Computed values

Calculations on Sr10InRu4O20 (space group I4/m) with DFT-r2SCAN yield an avg. Bader charge (Sr) of 1.60 e, an avg. Bader charge (In) of 1.97 e, an avg. Bader charge (Ru) of 1.90 e and an avg. Bader charge (O) of -1.28 e.
With DFT-r2SCAN, we obtain for C3 Ga1 Ti6 (space group P21/m) an avg. Bader charge (Ti) of 1.30 e, an avg. Bader charge (Ga) of -1.42 e and an avg. Bader charge (C) of -2.13 e.
Calculations on Be1 Rb1 Rh1 Se3 (space group Cmcm) with DFT-r2SCAN yield an avg. Bader charge (Rb) of 0.82 e, an avg. Bader charge (Be) of 1.64 e, an avg. Bader charge (Rh) of 0.40 e and an avg. Bader charge (Se) of -0.95 e.
With DFT-r2SCAN, we obtain for Al4 Pt2 V1 (space group R-3m) an avg. Bader charge (V) of 0.70 e, an avg. Bader charge (Pt) of -4.14 e and an avg. Bader charge (Al) of 1.89 e.